Simulation summary

| Compound | Case | Theory | Remark | Change in C 1s binding energy from that of C bonded to one Si and 3 H in bis(dimethylamino)dimethylsilane vapour [eV] | Final-state screening contribution to the C 1s core-level shift vs C bound to 3 H and one Si in gaseous bis(dimethylamino)dimethylsilane [eV] |
|---|---|---|---|---|---|
| α-cristobalite SiO2(101) with 4.9 single silanols per nm² | C atom (in C4H11NSi; bonded to 2 H and Si) of the adsorbed product of the step O-SiMe2(NMe2)* + H → O-SiMe(NMe2)(CH2)* + H2 (earlier: SiMe2(NMe2)2 binds at O-H and loses NMe2 as HNMe2), coverage 0.61 per nm² | r2SCAN ΔSCF on r2SCAN+rVV10 geometries | not checked against measurements; the product may have lower forms; less sure, as electrons probably drifted into a level that the hole pulls down; about the mean of a spin-split line | 1.08 | -0.37 |